Computed values

formula & case & theory & computed direct gap E$_g$,dir [eV] \\
\hline
I$_2$Mg & two-dimensional structure, bilayer, parallel stacking, I over Mg & HSE & 4.877 \\